formula; system; theory; remark; coverage-averaged reaction energy, 0 → this coverage [eV]
Br adsorbed on clean GaAs(110), coverage 5.9 nm⁻²; reaction HBr(g) → Br(surface) + 1/2 H2(g), cell area 1.35 nm²; RPBE//r2SCAN+rVV10; "r2SCAN+rVV10 missed its lab check on metals; a rebuilt layer, which a real surface needn't reach"; -0.73